Computed values

Calculations on vanadium substituting for Ti in Co3Ti2Y in P4/mmm (1-in-8 replacement) with DFT (PBEsol) yield an electronic DOS in a window of about ±0.4 eV centered on the Fermi energy of 0.858 states/eV per atom, a spin polarisation near the Fermi level of 0.73 %, a net spin magnetisation per cell of 0.174 Bohr magnetons and a largest local magnetic moment (spin contribution) of 0.210 Bohr magnetons. Calculations on Zn substituting for Ga (ZnGa) in Ga2ZrMg in P4/mmm (1-in-16 replacement) with SOGGA yield an electronic DOS in a window of about ±0.4 eV centered on the Fermi energy of 0.322 states/eV per atom. With HISS, we obtain for LuGdO3(001) surface in Pnma (t_film = 8.4 Å) a largest local magnetic moment (spin contribution) of 6.947 Bohr magnetons. Calculations on Cl substituting for Te (ClTe) in Zn2Cd2S3Te in R3m (1-in-4 replacement) with DFT (PBEsol) yield a ΔE_sub of -0.81 eV. Calculations on W5Ta4Ti(110) surface in P4/mmm (t_film = 9.0 Å) with hybrid DFT (HSE06) yield an E_vac − EF of 4.96 eV. With PET-OMAD-S+D3(BJ) (machine-learned potential), we obtain for ZnRb2Ge(010) surface in Cmcm (t_film = 15.7 Å) a surface energy per unit area of 0.61 J/m². Calculations on GaNi7P2(100) surface in I4/mmm (t_film = 7.2 Å) with WC yield an electronic DOS in a window of about ±0.2 eV centered on the Fermi energy of 0.633 states/eV per atom. Calculations on CuLi4NCl2 in Immm with PET-MAD-S 1.6+D3(BJ) (machine-learned potential) yield a lowest Γ-point phonon frequency excluding acoustic modes (imaginary reported as negative) of 111.2 1/cm.